Computed values

Formula & Symmetry & System & Theory & Remark & Formation energy (E$_{F}$ = E$_{g}$/2) [eV] \\
\hline
Cu$_{2}$ZnSnS$_{4}$ & Pmn2$_{1}$ & N incorporated on the S sublattice, Wyckoff site 2a, (x, y, z) = (0, 0.67, 0.38), atomic chemical potentials minimizing the defect formation energy & r²SCAN with HSE06 band edges & further charges may be stable & 2.62 \\
SbAsSe3 & Pnma & Sb vacancy, in the growth that favours it most & r²SCAN+rVV10 with HSE06 band edges & further charges may be stable & 0.48 \\